| Compound | Symmetry | Method | Computed E_gap [eV] |
|---|---|---|---|
| SrAgAl2Si | Imm2 | HSE12s | 0.00 |